Calculated properties

a single H adatom on Mo(100)
functional: GGA-PBEsol
distance to the nearest Mo atom (at its lowest site): 1.89 Å
height above the clean surface's outermost atom (at its lowest site): 1.18 Å
Bader charge (at its lowest site): -0.43 e
magnitude of its Hirshfeld spin moment (at its lowest site): 0.00 μB